Simulation summary

Q: What does DFT-r2SCAN give for SrCa2(PO4)2 in R-3m, rhombohedral?
A: The formation energy is -3.1 eV/atom.

Task: estimate the DFT-r2SCAN result for Ca3C3Cl2 in Cmcm, orthorhombic.
Answer: formation energy -1.3 eV/atom

Task: estimate the DFT-r2SCAN result for Tb2W2C3 in C2/m, monoclinic.
Answer: formation energy -0.4 eV/atom

Q: What does DFT-r2SCAN give for Ba3Hf2O7 in I4/mmm, tetragonal?
A: The formation energy is -3.5 eV/atom.

Q: What does DFT-r2SCAN give for CaBeO2 in P3_121, trigonal?
A: The formation energy is -3.1 eV/atom.

Task: estimate the DFT-r2SCAN result for Heusler Au2ZrIn in Fm-3m, cubic (NSP calculation).
Answer: formation energy -0.5 eV/atom

Task: estimate the DFT-r2SCAN result for CaRh3Ga2 in P6/mmm.
Answer: formation energy -0.7 eV/atom

Q: What does DFT-HSE06 give for RbLiO in Pnma, orthorhombic?
A: The formation energy is -1.4 eV/atom.

Task: estimate the r2SCAN+U result for FeNb2O6 in Pbcn, orthorhombic.
Answer: formation energy -2.7 eV/atom

Q: What does DFT-r2SCAN give for LaPt3P in I4mm?
A: The formation energy is -1.1 eV/atom.

Q: What does r2SCAN+rVV10 give for SrLa2Al2O7 in Cmmm, orthorhombic?
A: The formation energy is -3.6 eV/atom.

Task: estimate the DFT-r2SCAN result for RbMo3S3 in P6_3/m, hexagonal.
Answer: formation energy -1.0 eV/atom

Q: What does r2SCAN+U give for cubic double perovskite Sr2CrTaO6?
A: The formation energy is -3.2 eV/atom.

Q: What does DFT-r2SCAN give for trigonal Ti2C in R-3m, rhombohedral?
A: The formation energy is -0.7 eV/atom.

Q: What does DFT-r2SCAN give for YCr(BO3)2 in R-3?
A: The formation energy is -2.9 eV/atom.

Q: What does DFT-PBEsol give for Sc7Ge2Te2 in Imm2?
A: The formation energy is -0.9 eV/atom.